Crystal; Symmetry; Theory; Result
Cd₄S₄TeZn; #44; DFT-PBEsol; "shear modulus (Hill average) 17.79 GPa; Young's modulus (Hill average) 48.51 GPa; Poisson's ratio (Hill average) 0.363; longitudinal speed of sound in a polycrystal 4.034 km/s; transverse speed of sound in a polycrystal 1.870 km/s"
RbNaCdO2; C2/c; SevenNet-0 (machine-learned potential); "shear modulus (Hill average) 12.69 GPa; Young's modulus (Hill average) 34.54 GPa; Poisson's ratio (Hill average) 0.361; longitudinal speed of sound in a polycrystal 3.620 km/s; transverse speed of sound in a polycrystal 1.688 km/s; elastic Debye temperature 212.6 K"